crystal, case, method, remark, result
"Mg:HfO2 in the antipolar Pbca phase, 3.12 cation% Mg, with compensating V_O on 1.56% of O sites", "coherent with the (001) plane of the polar phase at 0% biaxial strain, in its own most stable orientation, one SQS supercell (Hf31MgO63)", r²SCAN+rVV10, not checked against measurements, shortest axis of the pseudocubic unit cell 5.015 Å; intermediate pseudo-cubic cell parameter 5.047 Å; longest pseudocubic axis 5.223 Å
"In-Ga-Zn oxide (amorphous, 2:2:1 metal atomic ratio)", "O atom (neighbours Ga at 1.91 Å (which has 4 O), Zn at 2.02 Å (4 O), Zn at 2.05 Å (4 O), In at 2.15 Å (5 O)), quenched sample no. 8, free of defects", LAK ΔSCF on r²SCAN geometries, not checked against measurements; a learned potential made the glass, XPS chemical shift ΔE_b of the O 1s level relative to its mean in the defect-free film 0.79 eV
gas-phase dissociation MnCp(OH) → MnCp + OH, -, PBE0-D3(BJ)//ωB97X-D3(BJ), not checked against measurements, dissociation energy at 0 K 4.03 eV
gaseous InMe(SiH3), name: methyl(silyl)indium, ωB97M-V without VV10//ωB97X-D3(BJ), not checked against measurements, mean static electronic polarizability ⟨α⟩ 14.7 Å3